Computed values

Formula; Space group; Case; Functional; E_vac − E_F [eV]
cubic Mg6Ga2N(100) surface; Fm-3m, cubic; top layer Mg2Ga2, then Mg4N; DFT (r2SCAN); 3.89
orthorhombic K3Ag2F7(010) surface; Ccce, orthorhombic; top layer F, then K; DFT (r2SCAN); 4.87
tetragonal TaNbMn2(001) surface; P4/mmm, tetragonal; top layer Mn, then Ta; DFT (r2SCAN); 3.80
cubic Nb3Al2C(100) surface; P4_132, cubic; top layer half a plane of NbC, then Al; DFT (r2SCAN); 3.89
tetragonal Li4TaO5(101) surface; I4/m, tetragonal; top layer O, then Li, O and Ta; DFT (r2SCAN); 7.24
orthorhombic Sc3RhC4(112) surface; Immm, orthorhombic; top layer C, then Sc; DFT (r2SCAN); 3.53
rhombohedral PtGaO2(0001) surface; R-3m, rhombohedral; top layer O, then Ga; DFT (r2SCAN); 8.71
YZnSn; P63/mmc; (0001) surface, ending in half a plane of Y over Sn; DFT (r2SCAN); 2.16
trigonal Sc3As2S(0001) surface; P-3m1, trigonal; top layer half a plane of S, then Sc; DFT (r2SCAN); 4.25
tetragonal Y11In6Ge4(101) surface; I4/mmm, tetragonal; top layer Y, then Ge; DFT (r2SCAN); 3.39
tetragonal Mn2Au(110) surface; I4/mmm, tetragonal; top layer Mn2Au, then Mn2Au; DFT (r2SCAN); 4.59
monoclinic Y4In2O(010) surface; P2_1/m, monoclinic; top layer 2 Y, then Y2In2O; DFT (r2SCAN); 2.60